## NaCa$_{3}$Bi$_{2}$H(1 0 0) surface (Immm, No. 71), 9.2 Å thick layer
HISS+SOC results
IP: 2.90 eV